formula; space group; experiment; theory; result
TiVO4; P-421m; -; HSE06, on the structure from r2SCAN+U; high-frequency dielectric constant 6.83
CsLu2TaO6; C2/m; -; r2SCANh; "high-frequency dielectric constant 2.91; lowest Γ-point optical vibrational wavenumber 19 cm-1; ω_max(Γ) with LO–TO splitting 704 cm-1"
Cu2SnSiSe4; P3121; -; r2SCANh; "high-frequency dielectric constant 8.36; lowest Γ-point optical vibrational wavenumber 29 cm-1; ω_max(Γ) with LO–TO splitting 433 cm-1"
lithium fluoride (LiF); -; electronic permittivity 1.92 (rock salt); r²SCAN; "high-frequency dielectric constant 1.99; lowest Γ-point optical vibrational wavenumber 319 cm-1; ω_max(Γ) with LO–TO splitting 659 cm-1; mean infrared-active phonon frequency 319 cm-1"
Mg2Si5O12; Ima2; -; r²SCAN; "high-frequency dielectric constant 2.22; lowest Γ-point optical vibrational wavenumber 30 cm-1; ω_max(Γ) with LO–TO splitting 1274 cm-1"
YTiRuO6; C2/m; -; HSE; "high-frequency dielectric constant 5.32; lowest Γ-point optical vibrational wavenumber 50 cm-1; ω_max(Γ) with LO–TO splitting 760 cm-1; Δn(0) 2.34; frequency of the softest polar mode 146 cm-1"
LiTiOF3; P21; -; r2SCANh; "high-frequency dielectric constant 2.97; lowest Γ-point optical vibrational wavenumber 87 cm-1; ω_max(Γ) with LO–TO splitting 957 cm-1"
ordered Gd2W2.25Mo0.75O12; R3; -; HSE; "high-frequency dielectric constant 2.50; lowest Γ-point optical vibrational wavenumber 34 cm-1; ω_max(Γ) with LO–TO splitting 1030 cm-1; width of the negative-permittivity region between 770 and 1250 cm⁻¹ 128 cm-1"
Bi3TaO7; Cmcm; -; r2SCANh; "high-frequency dielectric constant 6.00; lowest Γ-point optical vibrational wavenumber -152 cm-1; ω_max(Γ) with LO–TO splitting 880 cm-1"
PbCu2O3; Pmmn; -; HSE06, on the structure from r2SCAN+U+rVV10; high-frequency dielectric constant 5.48
LiBiF4; I41/a; -; r²SCAN; "high-frequency dielectric constant 2.77; lowest Γ-point optical vibrational wavenumber 95 cm-1; ω_max(Γ) with LO–TO splitting 551 cm-1"
Mg2ZnP2; P3m1; -; r2SCANh; "high-frequency dielectric constant 8.81; lowest Γ-point optical vibrational wavenumber 122 cm-1; ω_max(Γ) with LO–TO splitting 412 cm-1"